Task: estimate the r2SCAN+rVV10 result for the etch step *Ti + *OH + HF(g) → *Ti-F + H2O(g) (HF turning OH into H2O; once the site has reacted with 1 HF) on bare anatase TiO₂(101) (surface area of 1.16 nm² per cell).
Answer: Ti-F distance at the transition state (a bond that the reaction forms) 2.14 Å, O-H distance at the transition state (a bond that the reaction forms) 1.43 Å, F-H distance at the transition state (a bond that the reaction breaks) 1.01 Å, O-Ti distance at the transition state (a bond that the reaction breaks, shorter of two) 2.08 Å, O-Ti distance at the transition state (a bond that the reaction breaks, longer of two) 2.22 Å and lower bound on the transition state's imaginary frequency 133 cm-1